First-principles data

tetragonal Sc3In2N5 (I4/mmm), (110) slab, 6.9 Å thick film by PBE → surface formation energy 0.93 J m-2